First-principles data

According to HSE06 hybrid DFT, In on Si's site with added H near the interface of pseudomorphic Si0.75Ge0.25 on Si(001) (in the Si0.75Ge0.25, 3.4 Å away from interface 1) (remark: one site in one model; not checked against measurements) has a H binding energy (positive if bound) relative to interstitial H 8.3 Å into Si0.75Ge0.25, Fermi level at the Si0.75Ge0.25 VBM of 1.01 eV, an energy gained by moving H from an interstitial site 8.3 Å into Si0.75Ge0.25 to the bound site, E_F at the gap centre of Si0.75Ge0.25 of 1.01 eV and a ΔE_b (positive if bound) with respect to H_i 8.3 Å deep in the Si0.75Ge0.25, E_F = E_CBM(Si0.75Ge0.25) of 0.11 eV.